Computed values

Na2NiO2 (space group C2/m), Au substituting for Ni, 1 in 7 by PBEsol (remark: doubtful: it relaxed to a cell whose proportions differ from the given one's by over 8%) → total magnetic moment per cell 1 Bohr magnetons, max. atomic spin moment m_s 0.370 Bohr magnetons
proustite (Ag3AsS3), Si substitutional on As, site fraction 1/4 by PBE → total magnetic moment per cell 0.925 Bohr magnetons, max. atomic spin moment m_s 0.218 Bohr magnetons
ordered Hf0.75Zr0.25O2 (space group #25), N substitutional on O (site 2 of 6), N doping level: 3.12% by PBEsol → total magnetic moment per cell 1 Bohr magnetons
ordered PtSe0.25S1.75, Br substitutional on S (site 1 of 3) in a sheet, site fraction 1/21 by LAK (remark: doubtful) → total magnetic moment per cell 1 Bohr magnetons